Yb2Pd3Ge5 (space group No. 72) was studied in DFT (r2SCAN) (remark: metallic, and in good metals electrons carry most of the heat), where its bulk over shear modulus equals 3.07, its longitudinal sound speed equals 4.00 km/s, its transverse sound speed equals 1.91 km/s, its mean sound speed equals 2.14 km/s, its Debye temperature equals 241 K and its minimum lattice thermal conductivity equals 0.62 W/(m K).
SrNiCuSi (space group No. 164) was studied in DFT (r2SCAN) (remark: metallic, and in good metals electrons carry most of the heat), where its bulk over shear modulus equals 1.98, its longitudinal sound speed equals 4.98 km/s, its transverse sound speed equals 2.74 km/s, its mean sound speed equals 3.05 km/s, its Debye temperature equals 342 K and its minimum lattice thermal conductivity equals 0.82 W/(m K).